compound, method, remark, result
"I-42d MgSiAs2(110) on I-42d CdSiAs2(110), fit 2", r²SCAN+rVV10 with HSE06 band edges, this method missed its lab check, valence offset (film less substrate) -0.35 eV; conduction offset (film less substrate) -0.05 eV
Imma Zn2SnO4(101) [spinel (111)] on I41/amd YVO4(110), r²SCAN+rVV10 with HSE06 band edges, -, valence offset (film less substrate) 2.32 eV; conduction offset (film less substrate) 0.68 eV
I41/a NbO2(100) on P63/mmc MoSe2(0001), r²SCAN+rVV10 with HSE06 band edges, -, valence offset (film less substrate) 0.11 eV; conduction offset (film less substrate) 0.22 eV
"I-42d CdGeAs2(100) on I-42d CdSnP2(100), coincidence cell 3", r²SCAN+rVV10, not checked against measurements, valence offset (film less substrate) 0.36 eV; conduction offset (film less substrate) -0.36 eV
Pnma Bi2S3(100) on P-4m2 Ga2AsP(100) [zincblende (110)], r²SCAN+rVV10 with HSE06 band edges, -, valence offset (film less substrate) -1.34 eV
Pm-3m RbCaF3(110) on F-43m SiGe(110), r²SCAN+rVV10 with HSE06 band edges, -, valence offset (film less substrate) -6.23 eV; conduction offset (film less substrate) 1.48 eV
Pnma SrCaSi(100) on Fmmm Rb2P3(001), r²SCAN+rVV10 with HSE06 band edges, -, valence offset (film less substrate) 0.59 eV; conduction offset (film less substrate) 0.07 eV
P21/c LaTaO4(001) on Ia-3 Dy2O3(110), r²SCAN+rVV10 with HSE06 band edges, 4f levels left out, valence offset (film less substrate) 0.58 eV; conduction offset (film less substrate) 0.09 eV
Pnna GeAsSe(001) on Fm-3m KBr(100), r²SCAN+rVV10 with HSE06 band edges, -, valence offset (film less substrate) 0.73 eV; conduction offset (film less substrate) -2.51 eV
P-3m1 HfS2(0001) on P63/m Sr3GaN3(0001), r²SCAN+rVV10 with HSE06 band edges, -, valence offset (film less substrate) -1.31 eV; conduction offset (film less substrate) -0.89 eV
I-42d CuInSe2(110) on R3m BaTiO3(11-20), r²SCAN+rVV10 with HSE06 band edges, -, valence offset (film less substrate) 2.65 eV; conduction offset (film less substrate) -0.27 eV
Fm-3m CaF2(111) on P63/mmc WS2(0001), r²SCAN+rVV10 with HSE06 band edges, -, valence offset (film less substrate) -4.46 eV; conduction offset (film less substrate) 3.53 eV
F-43m CuBr(110) on I-42d CdSiAs2(110), r²SCAN+rVV10 with dielectric-dependent hybrid r²SCAN band edges, this method missed its lab check, valence offset (film less substrate) -0.62 eV; conduction offset (film less substrate) 0.52 eV
F-43m ZnS(110) on R-3m GeSb2Te4(0001), r²SCAN+rVV10 with HSE06 band edges, -, valence offset (film less substrate) -1.88 eV
F-43m AlAs(110) on P-4m2 InGaP2(112) [zincblende (110)], r²SCAN+rVV10 with dielectric-dependent hybrid r²SCAN band edges, not checked against measurements, valence offset (film less substrate) -0.26 eV; conduction offset (film less substrate) 0.08 eV
F-43m BeS(110) on Pm-3m TlBr(110), r²SCAN+rVV10 with HSE06 band edges, -, valence offset (film less substrate) -0.16 eV; conduction offset (film less substrate) 2.07 eV
I4/m Ba2CaWO6(110) on P63mc InN(11-20), r²SCAN+rVV10 with HSE06 band edges, -, valence offset (film less substrate) -2.03 eV; conduction offset (film less substrate) 1.53 eV
I-42d MgGeP2(001) on P-4m2 AlGaAs2(001) [zincblende (100)], r²SCAN+rVV10 with dielectric-dependent hybrid r²SCAN band edges, not checked against measurements, valence offset (film less substrate) -0.44 eV; conduction offset (film less substrate) -0.03 eV
P41212 SiO2(001) on R3m InSe(0001), r²SCAN+rVV10 with HSE06 band edges, -, valence offset (film less substrate) -3.22 eV; conduction offset (film less substrate) 3.22 eV
Pnna GeAsSe(001) on Pca21 ZrO2(100), r²SCAN+rVV10 with HSE06 band edges, -, valence offset (film less substrate) 1.71 eV; conduction offset (film less substrate) -1.51 eV
P-3m1 SrMg2N2(10-11) on P63mc CdSe(11-20), r²SCAN+rVV10 with HSE06 band edges, -, valence offset (film less substrate) 0.40 eV; conduction offset (film less substrate) 1.88 eV
Pnnm FeAs2(010) on Cmce P(010), r²SCAN+rVV10 with HSE06 band edges, -, valence offset (film less substrate) -1.01 eV; conduction offset (film less substrate) -0.08 eV
R-3m B6As(10-11) on F-43m DyNiSb(110), r²SCAN+rVV10 with HSE06 band edges, 4f levels left out, valence offset (film less substrate) -2.11 eV; conduction offset (film less substrate) 0.85 eV
P-31m CdAs2O6(10-10) on P42/nmc HfO2(001), r²SCAN+rVV10 with HSE06 band edges, -, valence offset (film less substrate) 0.19 eV; conduction offset (film less substrate) -1.89 eV